First-principles data

1. trigonal TiMo₃Se₄Te₄ (P3m1), (0001) biaxial strain, ε_∥ = +2%, ε_⊥ = 0: PBE+D3(BJ) calculated bandgap energy 0.00 eV